Simulation summary

InGa2P2As (space group I-4m2), +3.6% biaxial strain in the (001) plane, other dimensions held
functional: DFT (LDA)
remark: doubtful: the gap is so narrow that the bands may be crossed or inverted
calculated E_g (direct): 0.127 eV

VIr₂Rh (space group P4/mmm)
functional: BEEF-vdW
lowest zone-center optical phonon frequency (negative if imaginary): 117.8 cm-1

ordered Hg₀.₇₅Zn₀.₂₅Te (space group Pm), -3.6% uniaxial strain along [100]
functional: r²SCAN+D3(BJ)-ATM
atomic volume: 32.6 A^3/atom

MoSi (space group P4/nmm)
functional: DFT-PBEsol
intrinsic resistivity at 300 K: 17.2 μΩ cm

ZrNbTa₂Ge₂ (space group P4mm)
functional: HSEsol
remark: without LO-TO splitting
highest-frequency Γ mode without LO–TO splitting: 278 cm-1

CaLa2SnO6 (space group R3)
functional: DFT-r2SCAN
ε_s: 24.8

Sr2Ni3 (space group Immm)
functional: PET-OMat-S (machine-learned potential)
Hill shear modulus: 26.00 GPa
VRH Young's modulus: 66.67 GPa
ν_VRH: 0.282
isotropic aggregate V_P: 3.883 km s⁻¹
isotropic aggregate V_S: 2.139 km s⁻¹
elastic-constant Debye temperature T_D: 259.2 K

MgY₃C (space group Pm3̄m), +3% uniaxial strain along [110]
functional: DFT-r2SCAN
near-Fermi-level density of states (DOS, window half-width ≈ 0.2 eV): 1.181 states/eV per atom
ΔE vs. the undeformed cell: 6.471 meV/atom
uniaxial normal stress (compression negative): 2.886 GPa